Simulation summary

Compound; System; Method; Remark; Result
MoF6 on NH-precovered Mo(110) (5.3 NH/nm²); 1.12 nm² cell; rev-vdW-DF2; "this method missed its lab check on clean surfaces; the layer rearranges into a higher form than its reference, and a lower one may exist"; "adsorption energy (negative if bound) -2.57 eV; change in adsorption energy from the clean surface (positive if weaker) 0.03 eV"
amorphous SiO2 with 4.1 OH per 100 Å² of surface; "bis(cyclopentadienyl)dihydridomolybdenum adsorbed on a full inhibitor layer of bis(dimethylamino)dimethylsilane (bound by SiMe2(NMe2)2 + H* → SiC4H12N* + C2H7N; 2.1 per nm²), 1.45 nm² cell"; transition-state theory on rev-vdW-DF2//r2SCAN+rVV10; "not checked against measurements; one patch of a glass that a learned potential made; the slab has a lower form; with estimated vibrations"; "Arrhenius activation energy of molecular desorption (250 °C) 0.65 eV; log10 of the rate constant of molecular desorption in s⁻¹ (150 °C) 9.2; log10 of the rate constant of molecular desorption in s⁻¹ (250 °C) 10.8; log10 of the rate constant of molecular desorption in s⁻¹ (350 °C) 11.7"
amorphous mixed oxide of indium, gallium and zinc in the atomic proportions 4:1:1; "O atom (bonded to 4 In; 3.70 Å from the defect) at interstitial H (charge +1; as a hydroxyl; nearest metals Zn at 2.4 Å, In at 2.5 Å, In at 2.6 Å, In at 2.7 Å and In at 2.7 Å)"; r2SCAN meta-GGA; "such values missed their lab check; a learned potential made the glass"; "quadrupole coupling C_Q of ¹⁷O 1.94 MHz; field-gradient asymmetry η 0.75"
4H-silicon carbide; Ni interstitial, 4H polytype, charge +1, spin 1/2, about Cs symmetry, nucleus: C with 4 Si at 1.85 to 2.00 Å and 1 Ni at 1.95 Å, 1.95 Å from the atom with the most spin, mean of 2 alike; DD-PBE0 on HSE06 geometries; -; "isotropic ¹³C hyperfine coupling a 3.25 MHz; axial ¹³C hyperfine coupling b (A∥ = a + 2b) 6.76 MHz; net spin on the atom (in its Voronoi cell) 0.051 electrons"
bare m-ZrO2(-111) surface; reaction Zr* + 4 Hhfac(g) → Zr vacancy holding 4 H + Zr(hfac)4(g) at a top Zr atom (originally bonded to 6 O), 1.33 nm² cell; ωB97M-V//r2SCAN+rVV10; r2SCAN+rVV10 missed its lab check on which materials etch; overall reaction energy per atom removed -3.07 eV
initially clean amorphous Al2O3 after adsorption of 0.9 HCl/nm²; reaction HCl(g) → HCl(surface, split or whole), 1.11 nm² cell; r2SCAN+rVV10; "not checked against measurements; a rebuilt layer, which a real surface needn't reach; one patch of a glass that a learned potential made"; mean reaction energy (from zero up to this coverage) -2.59 eV
amorphous mixed oxide of indium, gallium and zinc in the atomic proportions 1:2:1; "O atom (bonded to 3 Ga; to 1 In and 2 Ga without the defect; 2.85 Å from the defect) at interstitial H (charge -1; as a hydroxyl; nearest metals Zn at 2.3 Å, Ga at 2.4 Å, Zn at 2.9 Å, In at 2.9 Å and Ga at 3.0 Å)"; HSE06 on r2SCAN geometries; "such values missed their lab check; a learned potential made the glass; metals trap two of the electrons, and in HSE06 such forms are almost never as stable as charge +1; includes a lasting rearrangement of the glass"; quadrupole coupling C_Q of ¹⁷O 5.68 MHz
TiN (100), bare; "reaction MoOF4 → MoOF3* + F* at a full inhibitor layer of aniline (bound by aniline → C6H6N* + ½ H2; 4.5 per nm²), 1.78 nm² cell"; rev-vdW-DF2//r2SCAN+rVV10; "not checked against measurements; other bonds change too; the inhibitors move aside, over an unknown barrier"; reaction energy (from the separated reactants to the adsorbed products) -2.70 eV
bare TiSi2 (C54) (001); reaction MoCp2H2 → MoH(C5H5)2* + H* (MoCp2H2 = bis(cyclopentadienyl)dihydridomolybdenum), 1.57 nm² cell; rev-vdW-DF2//r2SCAN+rVV10; "r2SCAN+rVV10 missed its lab check on barriers; a higher saddle may lie on the way; the adsorbed molecule has a nearly broken bond; the slab has a lower form"; activation barrier (from the adsorbed state) 0.31 eV
bare Cu(111); reaction AlHMe2 → AlMe2* + H* (AlHMe2 = hydridodimethylaluminium), 0.88 nm² cell, gas at 10 Pa; transition-state theory on rev-vdW-DF2//r2SCAN+rVV10; "this method missed its lab check on sticking probabilities; no saddle was found"; log10 of the reaction probability per collision (250 °C) 0.0
the gas-phase dissociative ionization e⁻ + Ir(OH) → Ir + OH⁺ + 2 e⁻; -; B2GP-PLYP-D3(BJ)//ωB97X-D3(BJ); not checked against measurements; thermochemical threshold energy at 0 K 16.24 eV
a 5-layer stack of MoS2 in AbA BcB AbA BaB AcA stacking; sites lettered from the bottom, anions in capitals; HSE06 on r2SCAN+rVV10 geometries; not checked against measurements; calculated band gap 1.52 eV